When B2 AuZn (110) in #221 (6.7 Å film) is calculated with PBE, the work function is 4.64 eV. We ran PBE on orthorhombic Mg<sub>6</sub>SiGe<sub>2</sub> (001) in #71 (13.5 Å film) and found that its electron affinity is 3.12 eV. When a neutral S vacancy in rhombohedral CdZnSSe in #160 (28-atom cell, from the pure elements) is calculated with PBE (remark: doubtful: it includes the strain energy of another functional's geometry), the defect formation energy is 2.00 eV. When P substituting for O (6-fold site) in hexagonal lanthana (under +1.5% of biaxial strain in the (0001) plane, 1 in 18) is calculated with PBE+D3, the net spin moment of the cell is 1 μB and the largest spin moment on one atom is 0.666 μB. When orthorhombic MgSn<sub>3</sub>O<sub>4</sub> in #38 is calculated with rVV10, the lattice constant a is 3.918 Å, the lattice constant b is 7.692 Å, the lattice constant c is 9.811 Å, the density is 4.993 g/cm³, the mean distance to the nearest neighbour is 2.129 Å and the mean distance from Sn to its 4 nearest neighbours is 2.252 Å. We ran SCAN on a neutral Mo vacancy (12-fold site) in tetragonal Mo<sub>5</sub>As<sub>4</sub> in #87 (27-atom cell) and found that its density of states within about 0.4 eV of the Fermi level is 0.531 states/eV per atom. We ran SevenNet-l3i5+D3(BJ) (machine-learned potential) on tetragonal ordered K<sub>1.5</sub>Na<sub>0.5</sub>Se in #115 and found that its bulk modulus is 20 GPa. When cubic caesium antimonide is calculated with HSE06+D3(BJ), the computed band gap is 1.17 eV. Measurements on it find a band gap of 1.6 eV (DO3). We ran PBEsol on a neutral Ca vacancy in CaTiSiO5 in C2/c (32-atom cell) and found that its mean outward shift of the defect site's first shell of neighbours is 0.065 Å and its largest shift of a host atom is 0.290 Å. When orthorhombic TiVSi<sub>4</sub> (110) in #22 (6.0 Å film) is calculated with PBEsol, the work function is 4.26 eV. We ran SevenNet-l3i5 (machine-learned potential) on Bi substituting for Si (site 2 of 2) in 4H-silicon carbide (1 in 16) and found that its substitution energy is 5.63 eV. When the (0001) surface of α-quartz GeO2 in P3221 (5.8 Å film) is calculated with HSE06, the computed smallest direct gap is 3.500 eV. When bulk GeO2 (hexagonal, quartz type, P3121) is measured, the band gap is 6.6 eV. When cubic CsKSnCl<sub>6</sub> in #216 is calculated with PET-OMAD-S (machine-learned potential), the volume is 29.2 Å³/atom. When a sheet of TaWTe4 in Cm (2 layers) is calculated with PBE+D3(BJ), the cleavage energy is 0.67 J/m2. We ran PBEsol+D3 on Cd substituting for Al (site 3 of 3) in LuAl3N4 in P3m1 (8.33% Cd) and found that its computed gap between filled and empty levels is 0.000 eV. When a sheet of In5GaTe4Se2 is calculated with PBE, the ionization energy is 5.48 eV. We ran vdW-DF2 on trigonal Sc<sub>3</sub>C<sub>2</sub>F (11-20) in #164 (8.3 Å film) (remark: doubtful: it includes the strain energy of another functional's geometry) and found that its surface energy is 2.11 J/m2. When neutral N at an interstitial site in monoclinic Ti<sub>3</sub>TaAl<sub>8</sub> in #8 (24-atom cell) is calculated with PBEsol, the largest shift of a host atom is 0.071 Å. We ran PET-OMat-S (machine-learned potential) on trigonal yttrium monobromide in #164 (remark: doubtful: it includes the strain energy of another functional's geometry) and found that its energy of formation is -1.31 eV/atom. We ran r2SCAN on neutral H at an interstitial site in orthorhombic ordered Sn<sub>0.75</sub>Ge<sub>0.25</sub>O<sub>2</sub> in #65 (24-atom cell) and found that its computed widest gap near the Fermi level is 1.285 eV and its computed gap between filled and empty levels is 0.000 eV. When orthorhombic KCoO<sub>2</sub> in #67 is calculated with BLYP, the largest spin moment on one atom is 2.512 μB. We ran HSE06@PBE on MgCdZn2O4 in Cm and found that its computed band gap is 2.33 eV. We ran PBE on a neutral C vacancy in rhombohedral Ti<sub>2</sub>CN in #166 (28-atom cell, from the pure elements) and found that its defect formation energy is 0.80 eV. We ran PBE+D3(BJ) on Bi2InSbTe4Se2 in Cm and found that its mean distance from Te to its 3 nearest neighbours is 3.013 Å and its mean distance from Se to its 3 nearest neighbours is 2.929 Å. We ran RPBE on trigonal ordered Hg<sub>0.5</sub>Cd<sub>0.5</sub>Se (11-20) in #156 (8.8 Å film) (remark: doubtful: it includes the strain energy of another functional's geometry) and found that its surface energy is 0.09 J/m2. When L12 ScIr<sub>3</sub> in #221 is calculated with PBEsol, the lattice constant a is 3.895 Å, the density is 17.46 g/cm³, the mean distance to the nearest neighbour is 2.755 Å and the shortest distance between two atoms is 2.755 Å. When monoclinic zinc metastannate in #12 is calculated with PBEsol, the mean electron mass is 0.14 m_e. We ran r2SCAN on tetragonal niobium mononitride in #109 and found that its lattice constant a is 2.905 Å, its lattice constant c is 10.31 Å, its density is 8.168 g/cm³, its mean distance to the nearest neighbour is 2.219 Å and its shortest distance between two atoms is 2.219 Å. Experimentally, NbN (NaCl type, Fm-3m) has a density of 8.4 g/cm³. We ran LDA on the (100) surface of LaRhGe3 in I4mm (4.4 Å film) (remark: doubtful: it includes the strain energy of another functional's geometry) and found that its surface energy is 1.29 J/m2. We ran MACE-MPA-0 (machine-learned potential) on Bi substituting for Se (next to 2 Ta and 1 Zr) in a sheet of HfZrTaSe6 (1 in 18) and found that its substitution energy is 2.01 eV. When a neutral O vacancy (next to 1 Ir, 1 Ti and 1 W) in orthorhombic WTiIr<sub>2</sub>O<sub>8</sub> in #71 (24-atom cell, from the pure elements) is calculated with r2SCAN, the defect formation energy is 3.79 eV. When a neutral Cu vacancy in IrCoCuAl3 in P4mm (24-atom cell) is calculated with r2SCAN (remark: doubtful), the net spin moment of the cell is 2.091 μB.